Simulation summary

1. Mg6Zn2Te7Se (No. 44): LDA directionally averaged hole effective mass (harmonic mean) 0.289 m_e
2. Cs2Pb2Cl3IBr2 (No. 25), biaxial ε∥ = -1%, (001) plane: PBEsol directionally averaged hole effective mass (harmonic mean) 0.211 m_e, E(ε) − E(0) 1.141 meV atom⁻¹, ⟨σ∥⟩ (tension positive) -0.469 GPa
3. In4P3As (Cm), +1.5% biaxial strain in the (001) plane: rSCAN directionally averaged hole effective mass (harmonic mean) 0.140 m_e, E(ε) − E(0) 3.753 meV atom⁻¹, ⟨σ∥⟩ (tension positive) 1.604 GPa
4. VCoSi (No. 216), -3% (001) biaxial strain, out-of-plane dimension fixed: PBEsol directionally averaged hole effective mass (harmonic mean) 0.613 m_e, E(ε) − E(0) 38.47 meV atom⁻¹, ⟨σ∥⟩ (tension positive) -17.00 GPa
5. TiSi2O6 (No. 5), in the unit cell of Si2GeO6: PBEsol directionally averaged hole effective mass (harmonic mean) 1.926 m_e
6. TiSi5C6 (No. 157): PBE directionally averaged hole effective mass (harmonic mean) 1.568 m_e
7. WSSe (No. 8): GFN1-xTB (tight binding) directionally averaged hole effective mass (harmonic mean) 0.755 m_e
8. Bi2S3, sheet: PBEsol directionally averaged hole effective mass (harmonic mean) 0.907 m_e
9. Pb2TiHfO6 (No. 123): PBE directionally averaged hole effective mass (harmonic mean) 0.467 m_e
10. Sc3Al2InN6 (P1), P1 order: PBEsol directionally averaged hole effective mass (harmonic mean) 0.508 m_e, ΔE relative to the Cm configuration -3.696 meV atom⁻¹
11. YInTe2Cl2, free-standing 2D crystal, under an in-plane biaxial strain of +1.2%: PBEsol directionally averaged hole effective mass (harmonic mean) 0.729 m_e
12. GeS2 (No. 72), biaxial ε∥ = +2.4%, (001) plane: SCAN directionally averaged hole effective mass (harmonic mean) 2.097 m_e
13. Mg2SnSiO6 (No. 146): PBEsol directionally averaged hole effective mass (harmonic mean) 2.172 m_e, polycrystalline shear modulus in the Voigt-Reuss-Hill approximation 95.51 GPa, Hill-averaged Young's modulus 240.3 GPa, single-crystal elastic constant C11 349.4 GPa, single-crystal elastic constant C12 135.8 GPa
14. WMoO6, free-standing 2D crystal: rev-vdW-DF2 directionally averaged hole effective mass (harmonic mean) 1.144 m_e
15. Mg4As2Te (No. 187): PBEsol directionally averaged hole effective mass (harmonic mean) 0.536 m_e, single-crystal elastic constant C11 62.05 GPa, single-crystal elastic constant C12 43.09 GPa, single-crystal elastic constant C13 15.33 GPa, single-crystal elastic constant C33 64.99 GPa
16. MgZnO2 (No. 8), +3% uniaxial deformation along [001]: r²SCAN directionally averaged hole effective mass (harmonic mean) 0.980 m_e
17. NaBiO3 (R3c), started as R3c: LDA directionally averaged hole effective mass (harmonic mean) 5.121 m_e, total-energy difference E − E_R-3c -15.50 meV atom⁻¹
18. CuGaSiO4 (Cc), +3% biaxial strain in the (001) plane: r²SCAN (remark: doubtful) directionally averaged hole effective mass (harmonic mean) 3.881 m_e
19. 24R-SiC (R3m): GFN1-xTB (tight binding) directionally averaged hole effective mass (harmonic mean) 0.917 m_e; vs measured: SiC (6H, P63mc): hole mass 1 m_e (single overall value)
20. Bi2FeAlO6 (No. 146), +3% uniaxial deformation along [0001]: LDA+U (remark: doubtful) directionally averaged hole effective mass (harmonic mean) 2.167 m_e
21. MgZn4O5 (No. 166): PBEsol (remark: doubtful) directionally averaged hole effective mass (harmonic mean) 1.073 m_e
22. Ga5Al2PAs6 (No. 160): SCAN directionally averaged hole effective mass (harmonic mean) 0.150 m_e
23. Sr2HfSnO6 (P4/mmm): r²SCAN (remark: doubtful) directionally averaged hole effective mass (harmonic mean) 1.293 m_e
24. AlInN2 (Cm), +1.5% biaxial strain in the (001) plane: vdW-DF2 directionally averaged hole effective mass (harmonic mean) 0.439 m_e